First-principles data

amorphous InGaZnO4, Ga atom (bonded to 5 O; 2.42 Å from the defect) at interstitial H (charge -1; as H on metal; nearest metals In at 1.7 Å, Ga at 2.4 Å, In at 2.6 Å, In at 3.1 Å and In at 3.2 Å) / r2SCAN meta-GGA (remark: such values missed their lab check; a learned potential made the glass; usually not the lowest form at this charge) / quadrupole coupling C_Q of ⁷¹Ga: 18.5 MHz / field-gradient asymmetry η: 0.47
non-crystalline In–Ga–Zn oxide with [In]:[Ga]:[Zn] = 1:2:1, Ga atom (bonded to 4 O; 2.38 Å from the defect) at an O vacancy (charge 0; the missing O was bonded to 3 Ga; nearest metals Ga at 1.6 Å, Ga at 1.6 Å, Ga at 2.4 Å, Ga at 3.2 Å and Zn at 3.4 Å) / HSE06 on r²SCAN geometries (remark: such values missed their lab check; a learned potential made the glass) / quadrupole coupling C_Q of ⁷¹Ga: 22.2 MHz
non-crystalline In–Ga–Zn oxide with [In]:[Ga]:[Zn] = 1:3:6, Ga atom (bonded to 4 O; 3.89 Å from the defect) at an O vacancy (charge +2; the missing O was bonded to 1 Ga and 3 Zn; nearest metals Zn at 2.2 Å, Ga at 2.5 Å, Zn at 2.6 Å, Zn at 2.7 Å and Zn at 3.4 Å) / LAK on r²SCAN geometries (remark: such values missed their lab check; a learned potential made the glass) / quadrupole coupling C_Q of ⁷¹Ga: 16.3 MHz
amorphous Ga2O3, Ga atom (bonded to 5 O at 1.78 to 2.06 Å), defect-free, quenched sample 2 / HSE06 on r²SCAN geometries (remark: such values missed their lab check; a learned potential made the glass) / quadrupole coupling C_Q of ⁷¹Ga: -12.9 MHz